{"compound": "trigonal ordered In0.75Ga0.25Se", "space_group": "No. 156", "method": "LDA", "remark": "doubtful: it includes the strain energy of another functional's geometry", "formation energy per atom [eV atom⁻¹]": -0.5}
{"compound": "Cu2HgSnS4", "space_group": "I-42m", "system": "Pt substituting for Sn, 1 in 5", "method": "r2SCAN+SOC", "substitution energy [eV]": 1.6}
{"compound": "Co3PdNi", "space_group": "Cmcm", "system": "(010) surface, 11.2 Å film", "method": "PBEsol", "electronic DOS in a window of about ±0.2 eV centered on the Fermi energy [states/eV per atom]": 0.854, "spin polarization P close to the Fermi level [%]": -62.84, "maximum site-projected spin moment [Bohr magnetons]": 1.811}
{"compound": "rhombohedral Ag3NO3Se", "space_group": "No. 161", "system": "Sn dopant on a Se site (Sn(Se)), 1/4 substitution", "method": "PBEsol+D3(BJ)", "remark": "doubtful: it includes the strain energy of another functional's geometry", "substitution energy [eV]": -0.6}
{"compound": "monoclinic ordered Hf0.5Zr1.5Ni3", "space_group": "No. 8", "method": "PBEsol", "volume per atom [Å³/atom]": 15}
{"compound": "orthorhombic CoK2Pd2S4(110) surface", "space_group": "No. 69", "system": "5.3 Å slab", "method": "HISS", "remark": "doubtful: this k-mesh is coarse for a metal", "E_vac − E_VBM [eV]": 3.9}
{"compound": "Pd8SbP2", "space_group": "C2/m", "system": "(100) surface, 7.1 Å film", "method": "HSE06", "WF [eV]": 4.7}
{"compound": "Ti3Al", "space_group": "P63/mmc", "system": "W substituting for Al, 1 in 6", "method": "HSE06", "remark": "doubtful: it includes the strain energy of another functional's geometry", "substitution energy [eV]": 2.2}
{"compound": "monoclinic NbRh", "space_group": "No. 10", "method": "LDA", "electronic DOS in a window of about ±0.4 eV centered on the Fermi energy [states/eV per atom]": 0.973}
{"compound": "triclinic ordered In0.5Ga0.5Te0.5S2.5", "space_group": "No. 1", "method": "r2SCAN", "remark": "doubtful", "reciprocal of the direction-averaged inverse hole effective mass [m0]": 2.459}
{"compound": "A15 V3Ir", "space_group": "Pm-3n", "system": "Au substituting for Ir, 1 in 8", "method": "r2SCAN+rVV10", "substitution energy [eV]": 1.9}
{"compound": "tetragonal ordered Hf0.8Zr0.2C(100) surface", "space_group": "No. 87", "system": "14.6 Å slab", "method": "r2SCAN", "computed band gap E_g [eV]": 0.0}